Computed values

formula; symmetry; case; functional; static permittivity
La2WO6; Pmn21; -2.25% biaxial strain in the (001) plane, other dimensions held; PBEsol; 20.1
HfSi5N8; #216; -; PBEsol; 14.7